Calculated properties

Crystal, Symmetry, Case, Functional, Remark, Result, experimental value
GaNi3Ta2, P6_3/mmc, -, GGA-PBE, -, total magnetic moment per atom 0.00 μ_B/atom, -
coesite (SiO2), C2/c, "-4.5% biaxial strain in the (001) plane, other dimensions held", GGA-PBEsol, -, strain energy 35.48 meV atom⁻¹; average of the two in-plane principal stresses (tension taken as positive) -12.03 GPa, -
cubic LaAlO3, Pm-3m, +1.5% uniaxial strain along [111], r2SCAN meta-GGA, -, computed E_gap 3.99 eV, "unstrained LaAlO3 (perovskite, R-3c): band gap 5.6 eV"
Pt2SnTe6, P-3m1, -3% uniaxial strain along [1-100], LDA (VWN), -, average DOS within approximately ±0.2 eV of the Fermi level 0.471 states/eV per atom, -
GaPb2SbO6, P4/mmm, -, PET-OMat-S (machine-learned potential), -, Voigt–Reuss–Hill shear modulus 78.94 GPa; Young's modulus (Voigt–Reuss–Hill average) 200.1 GPa; C11 270.5 GPa; C12 92.80 GPa; C13 87.26 GPa; C33 220.0 GPa, -
Bi2In2Cu, I4mm, -, PBE+D3(BJ), -, average DOS within approximately ±0.2 eV of the Fermi level 0.506 states/eV per atom, -
Pd4GeSi, P-6, -1.5% biaxial strain in the (0001) plane, GGA-PBEsol, -, length of lattice vector a 6.465 Å; c-axis lattice parameter 7.098 Å; calculated density 10.21 g/cm3; average nearest-neighbor distance 2.467 Å; minimum first-shell distance around Si 2.424 Å; longest Si–X distance (X = first-shell neighbor) 2.570 Å, -
ordered Sc0.5Ga0.5N, P-4m2, -, r2SCAN+rVV10, -, computed smallest valence-to-conduction band gap at the same k-point 3.022 eV, -
NbMoHf2O8, Amm2, -, GGA-PBEsol, -, calculated density 8.983 g/cm3; average nearest-neighbor distance 2.094 Å; length of lattice vector a 3.534 Å; unit-cell parameter b 7.071 Å; c-axis lattice parameter 9.970 Å; average Mo-site bond length (8 nearest neighbors) 2.149 Å, -
Mo3NbTe8, P-6m2, -, WC, doubtful: it includes the strain energy of another functional's geometry, E_f -0.27 eV atom⁻¹, -
ordered Ba0.5Sr0.5Hf0.5Ti0.5O3, Pmm2, -, SevenNet-l3i5 (machine-learned potential), -, mean atomic volume 13.8 Å³/atom, -
ordered In0.5GaAl0.5O3, R3, under biaxial strain of -1.5% in the (0001) plane, PBE0@PBE, -, computed E_gap 4.94 eV, -
phosphorus(III) bromide, P6_3, -, PBE0, -, computed smallest valence-to-conduction band gap at the same k-point 4.764 eV, -
ordered Hf0.25Zr0.75O2, P-4m2, under biaxial strain of +1.5% in the (001) plane, GGA-PBEsol, -, strain energy 8.292 meV atom⁻¹; average of the two in-plane principal stresses (tension taken as positive) 8.282 GPa, -
ScNbO4, Cmmm, +4.5% shear strain between [001] and [100], GGA-PBE, -, average nearest-neighbor distance 2.003 Å; minimum first-shell distance around Sc 2.057 Å; longest Sc–X distance (X = first-shell neighbor) 2.169 Å, -
Ta3MnLi2O8, R3m, +2% [0001] uniaxial strain, GGA-PBE, -, mean atomic volume 11.8 Å³/atom, -